Computed values

crystal	symmetry	system	lab value	method	remark	result
Ni3Sn4	No. 12	under 6 GPa pressure	-	DFT-PBE	-	near-Fermi-level density of states (DOS, window half-width ≈ 0.2 eV) 0.401 states/eV per atom
Mg2Co3Pd3C2	No. 115	cell parameters taken from Mg2Co3Ni3C2	-	DFT-PBEsol	-	near-Fermi-level density of states (DOS, window half-width ≈ 0.2 eV) 0.442 states/eV per atom
InGaNAs	No. 156	-	-	SCAN	-	near-Fermi-level density of states (DOS, window half-width ≈ 0.2 eV) 0.299 states/eV per atom; average Fermi velocity 4.548 10⁵ m/s
ordered In0.5Ga0.5Sb0.5As1.5	No. 156	-	-	r²SCAN+D3(BJ)	-	near-Fermi-level density of states (DOS, window half-width ≈ 0.2 eV) 0.147 states/eV per atom
Co4NiAl5	P4/m	-3.6% biaxial strain in the (001) plane, other dimensions held	-	PW91	-	near-Fermi-level density of states (DOS, window half-width ≈ 0.2 eV) 0.536 states/eV per atom; spin polarization ratio near the Fermi energy 21.27 %; maximum spin magnetic moment on a single atom 0.182 Bohr magnetons
ordered PtSSe0.5Te0.5	No. 156	-	-	DFT-r2SCAN	-	near-Fermi-level density of states (DOS, window half-width ≈ 0.2 eV) 0.585 states/eV per atom
ordered Nb0.5Ta0.5VSi2	No. 47	under 4 GPa pressure	-	DFT-PBE	-	near-Fermi-level density of states (DOS, window half-width ≈ 0.2 eV) 0.580 states/eV per atom
Au2In	No. 38	(001) biaxial strain, ε = +3%	-	optB88-vdW	-	near-Fermi-level density of states (DOS, window half-width ≈ 0.2 eV) 0.302 states/eV per atom
TaVRe	Imma	+2% uniaxial strain along [001], other dimensions held	-	DFT-PBE	-	near-Fermi-level density of states (DOS, window half-width ≈ 0.2 eV) 0.919 states/eV per atom
Ni6Ge2P	No. 189	under 4 GPa pressure	-	DFT-r2SCAN	-	near-Fermi-level density of states (DOS, window half-width ≈ 0.2 eV) 0.212 states/eV per atom
PdPtSi2	No. 11	-	-	WC	-	near-Fermi-level density of states (DOS, window half-width ≈ 0.2 eV) 0.266 states/eV per atom
Pt2Ge	P63/mmc	-	-	DFT (LDA)	-	near-Fermi-level density of states (DOS, window half-width ≈ 0.2 eV) 0.537 states/eV per atom
Ag3In3Bi2	No. 6	(001) biaxial strain, ε = -2%	-	revPBE	-	near-Fermi-level density of states (DOS, window half-width ≈ 0.2 eV) 0.388 states/eV per atom
AlB3N3P	P3m1	at 1.5 GPa	-	DFT (LDA)	-	near-Fermi-level density of states (DOS, window half-width ≈ 0.2 eV) 0.088 states/eV per atom
Co3Cu3Sb2	No. 99	-	-	DFT (LDA)	-	near-Fermi-level density of states (DOS, window half-width ≈ 0.2 eV) 0.840 states/eV per atom; maximum spin magnetic moment on a single atom 0.000 Bohr magnetons
Au2In3Sn	No. 160	uniaxial strain ε = +1% along [1-100]	-	DFT-PBEsol	-	near-Fermi-level density of states (DOS, window half-width ≈ 0.2 eV) 0.357 states/eV per atom; strain energy 0.393 meV/atom; uniaxial stress σ (positive in tension) 0.515 GPa
ordered PtS0.5Te0.5	-	nanosheet, uniaxial Δa/a_0 = +1% at fixed transverse dimensions, with a the shortest lattice vector	-	DFT-PBEsol	-	near-Fermi-level density of states (DOS, window half-width ≈ 0.2 eV) 0.561 states/eV per atom; strain energy 0.410 meV/atom; uniaxial stress (tension positive) 0.643 N/m
GeIn2S2Te2	I-4m2	-	-	DFT-PBE	doubtful	near-Fermi-level density of states (DOS, window half-width ≈ 0.2 eV) 0.262 states/eV per atom
AuNi3	No. 47	-	-	DFT (LDA)	-	near-Fermi-level density of states (DOS, window half-width ≈ 0.2 eV) 1.517 states/eV per atom; average Fermi velocity 2.008 10⁵ m/s; spin polarization ratio near the Fermi energy -72.30 %; maximum spin magnetic moment on a single atom 0.542 Bohr magnetons
Ti3Ag	No. 221	(001) biaxial strain, ε = -2%	-	DFT-PBE	-	near-Fermi-level density of states (DOS, window half-width ≈ 0.2 eV) 1.695 states/eV per atom; average Fermi velocity 1.645 10⁵ m/s; maximum spin magnetic moment on a single atom 0.227 Bohr magnetons; strain energy 5.464 meV/atom; mean in-plane stress σ_∥ (positive = tensile) -2.514 GPa
Li2AlGa2As	No. 156	-	-	DFT-r2SCAN	-	near-Fermi-level density of states (DOS, window half-width ≈ 0.2 eV) 0.177 states/eV per atom
CsCl-type LaHg	Pm-3m	-	-	AM05	-	near-Fermi-level density of states (DOS, window half-width ≈ 0.2 eV) 1.461 states/eV per atom; average Fermi velocity 3.076 10⁵ m/s
cubic SrRuO3	-	-	SrRuO3 (perovskite, Pnma): ordered moment 1.4 μB (for Ru, neutron diffraction)	DFT-PBE	-	near-Fermi-level density of states (DOS, window half-width ≈ 0.2 eV) 0.481 states/eV per atom; spin polarization ratio near the Fermi energy 1.25 %; maximum spin magnetic moment on a single atom 1.157 Bohr magnetons
Ni2CuIn3	No. 65	-	-	rSCAN	-	near-Fermi-level density of states (DOS, window half-width ≈ 0.2 eV) 0.411 states/eV per atom
B2 NiMn	No. 221	[001], [110] shear strain component = +3%	-	WC	-	near-Fermi-level density of states (DOS, window half-width ≈ 0.2 eV) 0.751 states/eV per atom; spin polarization ratio near the Fermi energy -64.70 %; maximum spin magnetic moment on a single atom 3.430 Bohr magnetons; strain energy 3.818 meV/atom; τ 3.392 GPa
rock-salt TiN	No. 225	uniaxial strain ε = +0.8% along [001]	-	DFT-PBE	-	near-Fermi-level density of states (DOS, window half-width ≈ 0.2 eV) 0.427 states/eV per atom; average Fermi velocity 6.983 10⁵ m/s; strain energy 1.040 meV/atom; uniaxial stress σ (positive in tension) 4.266 GPa
Ca2SnPI3	P4/mmm	-	-	MS2	doubtful: the k-mesh, or the interpolation on it, may be too coarse	near-Fermi-level density of states (DOS, window half-width ≈ 0.2 eV) 0.068 states/eV per atom
TaMoAs2Cl2	No. 8	uniaxial strain ε = -2.4% along [001]	-	DFT (LDA)	-	near-Fermi-level density of states (DOS, window half-width ≈ 0.2 eV) 0.480 states/eV per atom
YbCrMnBi2	P3m1	+3% biaxial strain in the (0001) plane, other dimensions held	-	DFT-PBE	4f moments left out	near-Fermi-level density of states (DOS, window half-width ≈ 0.2 eV) 0.511 states/eV per atom; spin polarization ratio near the Fermi energy -52.47 %; maximum spin magnetic moment on a single atom 3.976 Bohr magnetons; strain energy 11.78 meV/atom; mean in-plane stress σ_∥ (positive = tensile) 2.306 GPa
TaSnS4	-	nanosheet	-	DFT (LDA)	-	near-Fermi-level density of states (DOS, window half-width ≈ 0.2 eV) 0.420 states/eV per atom
CoPdNi2	No. 12	uniaxial strain ε = +2% along [100]	-	DFT-r2SCAN	-	near-Fermi-level density of states (DOS, window half-width ≈ 0.2 eV) 1.027 states/eV per atom; average Fermi velocity 2.968 10⁵ m/s; spin polarization ratio near the Fermi energy -73.21 %; maximum spin magnetic moment on a single atom 2.102 Bohr magnetons
W3Se4	-	nanosheet	-	PW91	-	near-Fermi-level density of states (DOS, window half-width ≈ 0.2 eV) 0.431 states/eV per atom